HSE gives Mo3WN4 (space group P-6m2, no. 187) (-0.8% [11-20] uniaxial strain) a computed band gap of 0.00 eV.